Hf3Ru2Ir (P4/mmm) / GGA-PBEsol / elastic modulus C33: 354.6 GPa / elastic modulus C44: 81.85 GPa / isotropic Poisson ratio (VRH): 0.336 / aggregate compressional wave velocity V_P: 4.569 km/s / transverse wave speed c_T in a polycrystalline solid: 2.272 km/s / elastic Debye temperature θ_D: 296.9 K
orthorhombic LiNaNb2Se6 (Amm2, orthorhombic) / r²SCAN / effective mass of electrons: 0.73 m0
tetragonal Sr3CaCu2Sb2 (P-4m2, tetragonal) / HSE / heat of formation: -0.63 eV atom⁻¹
tetragonal In2Ga2PN2Sb (P-4, tetragonal), 2 + 2 superlattice / HSE / theoretical band gap: 0.44 eV
trigonal ordered TiSe0.5S0.5 (P-3m1, trigonal), 2 + 2 superlattice / HSE / average volume per atom: 15.5 Å³ per atom
rhombohedral Hf2Zr2CuZnGa2 (R3m, rhombohedral), 4 + 4 superlattice / r²SCAN / average volume per atom: 17.9 Å³ per atom
MnPd2Pt2Ni3 (I4mm), 1 + 1 superlattice / GGA-PBEsol / heat of formation: -0.11 eV atom⁻¹
tetragonal SrMgCu2 (P4/mmm, tetragonal) / LDA / density of states within about 0.4 eV of the Fermi energy: 0.436 states/eV per atom
ScTiGe (P4/nmm) / optPBE-vdW / 589 nm reflectivity: 54.79 % / n(589 nm): 3.548 / k (589 nm): 3.272 / n(193 nm): 1.645 / k (193 nm): 2.545
tetragonal Ba2SnPbO6 (P4/mmm, tetragonal), 2 + 2 superlattice / r2SCAN+rVV10 / heat of formation: -2.26 eV atom⁻¹
orthorhombic ordered Hf0.5Zr0.5Ge (Pmc21, orthorhombic), 2 + 2 superlattice / r2SCAN+D3(BJ) / density of states within about 0.4 eV of the Fermi energy: 0.272 states/eV per atom
orthorhombic Sr4NiCo3 (Pmm2, orthorhombic) / r²SCAN / density of states within about 0.4 eV of the Fermi energy: 0.679 states/eV per atom / spin polarisation of the electronic states near the Fermi level: -39.99 % / largest local spin magnetic moment μ_spin: 1.642 Bohr magnetons
tetragonal CoInSn (P4/mbm, tetragonal), 1 + 1 superlattice / HSE / density of states within about 0.4 eV of the Fermi energy: 0.413 states/eV per atom
monoclinic ScGaGeTe (P21/m, monoclinic), 2 + 2 superlattice / GGA-PBEsol / heat of formation: -0.48 eV atom⁻¹
tetragonal LaAuCuGa2 (P4/nmm, tetragonal) / GGA-PBEsol / cell length a: 4.319 Å / c-axis length: 10.14 Å / density ρ: 9.455 g/cm³ / average nearest-neighbour interatomic distance: 2.622 Å / avg. distance from Ga to its 4 NNs: 2.517 Å
zinc metastannate, 2D sheet, two layers, parallel, O over O / HSE12s / theoretical band gap: 0.15 eV